Crystal & Symmetry & System & Functional & Result & experimental value \\
\hline
RaMnO3 & P63/mmc, no. 194 & temperature: 300 & r2SCAN & fractional four-phonon contribution to the inverse lifetime of heat-carrying phonons at 300 K from Boltzmann transport theory at the r2SCAN level 13.8 %; phonon mean-free-path at a normalised accumulated thermal conductivity of 0.5 at 300 K (Peierls–Boltzmann equation, r²SCAN) 41.8 nm & - \\
cubic boron arsenide & F-43m, no. 216 & temperature: 300 & r2SCAN+rVV10 & lattice thermal conductivity along the most conductive direction at 300 K (BTE, r2SCAN) 1424.94 W/mK; mean κ_lat at 300 K with no phonon–isotope scattering (r2SCAN phonon BTE) 1670.79 W/mK; fractional four-phonon contribution to the inverse lifetime of heat-carrying phonons at 300 K from Boltzmann transport theory at the r2SCAN level 24.1 %; phonon mean-free-path at a normalised accumulated thermal conductivity of 0.5 at 300 K (Peierls–Boltzmann equation, r²SCAN) 1290.8 nm; lattice thermal conductivity along the a axis at 300 K from the Boltzmann transport equation with r2SCAN 1424.94 W/mK; κ_lat,b (300 K, BTE, r2SCAN) 1424.94 W/mK & thermal conductivity 1160 W/(m K) (zincblende, single crystal, 298 K, natural boron, highest of many spots, time-domain thermoreflectance) \\
Li19Cu2Zn3Si8 & P-4, no. 81 & - & r2SCAN & density 2.61 g cm⁻³; E_hull (compound itself excluded from the hull) 26 meV/atom; atomisation energy per atom 2.75 eV per atom; DOS at the Fermi level 0.23 per eV per atom & - \\
Ba8CuZnGa2N8 & C2/m & - & optB86b-vdW & ΔH_f -0.61 eV per atom & - \\
Hg2MoO4 & P2/c & - & r2SCAN & rigidity modulus 10 GPa; Young's modulus 27 GPa & - \\
delafossite CuScO2 & R-3m & temperature: 300 & r2SCAN & lattice thermal conductivity along the most conductive direction at 300 K (BTE, r2SCAN) 29.34 W/mK; mean κ_lat at 300 K with no phonon–isotope scattering (r2SCAN phonon BTE) 23.12 W/mK; fractional four-phonon contribution to the inverse lifetime of heat-carrying phonons at 300 K from Boltzmann transport theory at the r2SCAN level 18.0 %; phonon mean-free-path at a normalised accumulated thermal conductivity of 0.5 at 300 K (Peierls–Boltzmann equation, r²SCAN) 82.1 nm; lattice thermal conductivity along the a axis at 300 K from the Boltzmann transport equation with r2SCAN 19.34 W/mK; κ_lat,b (300 K, BTE, r2SCAN) 19.34 W/mK & - \\
GeBrCl2 & Pnma, no. 62 & spin polarisation off & r2SCAN+rVV10 & atomic volume 25.5 Å³/atom & - \\
indium nitride (InN) & F-43m, no. 216 & - & HSE06 & calculated VBM–CBM gap 0.50 eV & band gap 0.61 eV (zincblende, direct) \\
SrLaZnTl & F-43m, no. 216 & - & r2SCAN & atomic volume 30.2 Å³/atom & - \\
Ga2TeSe2 & Cc & - & r2SCAN+rVV10 & density 5.23 g cm⁻³; atomisation energy per atom 3.37 eV per atom & - \\
calcium metaborate (CaB2O4) & P21/c, no. 14 & - & r2SCAN & density 3.33 g cm⁻³; E_hull (compound itself excluded from the hull) 28 meV/atom; atomisation energy per atom 6.60 eV per atom & CaB2O4 (calciborite, Pccn): density 2.88 g/cm³ \\
Ag3Ge15O26 & Pm & wavelength: 555, thickness: 200 & r2SCAN & color coordinate b* 2; metric chroma (C*) 7; solar absorptivity of a planar surface 73 %; visible light transmittance of a film 200 nm thick 4 %; hyperbolic window width ΔE 0.26 eV; reflectivity difference ΔR between polarisations at λ = 555 nm 12 points & - \\